DFT results

Within PBEsol ΔSCF on r2SCAN+rVV10 geometries, a surface Zr atom (bonded to 6 O, and to Cl of the adsorbate; 0.8 Å below the adsorbate-free surface's top heavy atom; one of 2 alike) beside reacted SiMe3Cl (split into C3H9Si (on O) and Cl (on Zr)) on bare monoclinic-phase ZrO2 (-111) substrate (surface coverage 0.75 nm⁻²) (remark: its lab check passed, but had no case like this; other products may be lower; less sure for a transition metal in a compound) is found to have a Zr 3d5/2 CLS relative to the substrate component of -0.05 eV.